PET-MAD-S 1.6+D3(BJ) (machine-learned potential) predicts that Al1 S1 Se1 Tl1 in #6 has a lowest zone-center optical phonon frequency (negative if imaginary) of 33.18 cm⁻¹.
DFT (LDA) predicts that S7 Se1 Sn3 Zr1 in #156 has a hole eff. mass (directional harmonic avg.) of 0.530 m₀.